We ran PET-OMat-S (machine-learned potential) on HfTi3CrC5 (R3m, No. 160) (-2.25% equibiaxial strain in (0001), other strain components zero) and found that its elastic strain energy is 20.46 meV atom⁻¹ and its ⟨σ_∥⟩ (tension positive) is -14.51 GPa.
When Nb2TiTaC4 (P3m1, No. 156) is calculated with HSEsol+SOC, the computed energy band gap is 0.00 eV.
We ran DFT (r2SCAN) on tetragonal Rh2CoSb and found that its volume is 14.6 Å^3/atom.
When Cs2LiNF6 (Fm-3m) (at 3 GPa) is calculated with r2SCANh, the volume is 14.0 Å^3/atom.
We ran hybrid DFT (HSE06) on NaSc2SbO6 (R3, No. 146) (in the unit cell of NaSc2BiO6) and found that its electron effective mass is 0.60 m_e.
When YNiSe3 (Pnma, No. 62) is calculated with BEEF-vdW, the DOS within ~0.4 eV of E_F is 0.384 states/eV per atom.
When W5MoN6 (P3m1, No. 156) (+2% (0001) biaxial strain) is calculated with WC, the computed energy band gap is 0.00 eV.
We ran DFT (PBEsol) on FeCoSi (Pnma) (+1.2% biaxial strain in the (010) plane) and found that its magnetic moment is 0.62 Bohr magnetons per atom.
We ran hybrid DFT (HSE06) on HfZr5Se6 (P-62m, No. 189) and found that its volume is 22.3 Å^3/atom.
We ran PET-OMat-S (machine-learned potential) on Cd4TaNbO9 (P3c1, No. 158) (remark: without LO-TO splitting) and found that its highest Γ-point phonon frequency is 742 cm-1.
We ran DFT (r2SCAN) on Ir3CuN (Pm-3m, No. 221) and found that its ν_H is 0.365, its polycrystalline longitudinal sound velocity is 4.831 km/s, its polycrystalline transverse sound velocity is 2.228 km/s and its Debye temperature from elastic constants is 318.1 K.
When Ba4Pd4Li3CdZn4 (R3m, No. 160) is calculated with DFT (PBEsol), the volume is 24.0 Å^3/atom.
When CrV2CN2 (Fmmm) (-1% biaxial strain in the (001) plane) is calculated with BEEF-vdW, the magnetic moment is 0.00 Bohr magnetons per atom.
When InAl5Sb6 (Pm, No. 6) (-1% (001) biaxial strain) is calculated with DFT (PBEsol), the largest Sb–ligand distance in the first coordination shell is 2.800 Å and the out-of-plane strain normal to (001) is 0.577 %.
We ran PET-OMat-S (machine-learned potential) on Sc6ZnS2 (P-62m, No. 189) and found that its formation energy per atom is -0.75 eV per atom.
We ran GFN1-xTB (tight binding) on TaNb10 (C2/m) (at 15 GPa) and found that its volume is 17.1 Å^3/atom.
When RhCd3Cu4 (I4/mmm, No. 139) is calculated with HISS, the computed energy band gap is 0.00 eV.
We ran AM05 on CuGaBr4 (I-4) and found that its Hill-averaged shear modulus G_H is 5.41 GPa, its Young's modulus (Voigt–Reuss–Hill average) is 12.84 GPa, its C11 is 11.32 GPa, its C12 is 0.90 GPa and its C13 is 6.75 GPa.
When cesium hexafluoroiridate(IV) (Fm-3m, No. 225) (+3% (111) biaxial strain) is calculated with DFT (r2SCAN), the DOS within ~0.2 eV of E_F is 0.707 states/eV per atom, the DOS spin polarization near E_F is -99.87 %, the largest on-site spin moment is 0.727 μ_B, the elastic strain energy is -0.978 meV atom⁻¹ and the ⟨σ_∥⟩ (tension positive) is 0.656 GPa.
When La2NiHfO6 (R-3, No. 148) is calculated with r2SCAN+rVV10 (remark: not the ground state), the largest on-site spin moment is 1.687 μ_B.
We ran CHGNet 0.3.0 (machine-learned potential) on Ca2PtAu (Amm2, No. 38) (+2.4% strain along the [100] axis, no transverse cell relaxation) and found that its lowest ω_opt(Γ) (< 0 if imaginary) is 42.89 cm-1.
We ran r2SCAN+D3(BJ) on BiSbP2Te6 (Cm, No. 8) and found that its smallest first-neighbour distance of tellurium is 2.533 Å and its largest Te–ligand distance in the first coordination shell is 3.049 Å.
When TiMo15 (Pm-3m, No. 221) is calculated with r2SCAN+SOC, the volume is 15.6 Å^3/atom.
When PtAg (Pmmn, No. 59) is calculated with hybrid DFT (HSE06) (remark: doubtful: it includes the strain energy of another functional's geometry), the formation energy per atom is -0.05 eV per atom.